Calculated properties

At the r2SCAN level, an O atom (bonded to 2 In and 1 Ga; to 3 In and 1 Ga without the defect; 3.22 Å from the defect) at an O vacancy holding one H (charge +1; as H on metal; the missing O was bonded to 2 Ga and 1 Zn; nearest metals Ga at 1.8 Å, Zn at 1.9 Å, Ga at 2.8 Å, Ga at 3.2 Å and In at 3.5 Å) in amorphous In-Ga-Zn-O (In:Ga:Zn = 10:1:1) (remark: such values missed their lab check; a learned potential made the glass) shows a ¹⁷O quadrupolar coupling constant C_Q of 4.46 MHz and a η$_Q$ of 0.40.